V_N near the Al0.25Ga0.75N/GaN(0001) interface, with the Al0.25Ga0.75N pseudomorphic, d = 4.2 Å from interface 1 into GaN, (0001) Ga-face of GaN abutting Al0.25Ga0.75N, NN: 4 Ga | HSE06 (remark: one site in one model; this method missed its lab check) | isotropic Ga-69 hyperfine coupling of the atom with the most spin (charge state 0): 835.9 MHz